Within rev-vdW-DF2, Al_5 on β-Si3N4(10-10) (4.5 NH2 nm⁻² and 4.5 NH nm⁻²) (without surface reaction) (remark: the same calculation in r2SCAN+rVV10 missed its lab check; the flat form isn't level) is found to have a heaped or upright form energy, taken relative to the flat-lying form of -0.44 eV.
a 4-atom Mg cluster on hydroxylated monoclinic HfO2(-111), with 2.3 terminal OH and 2.3 bridging OH per nm² (without surface reaction) was studied in rev-vdW-DF2 (remark: the same calculation in r2SCAN+rVV10 missed its lab check; may include a change of the surface itself), where its heaped or upright form energy, taken relative to the flat-lying form equals 0.23 eV.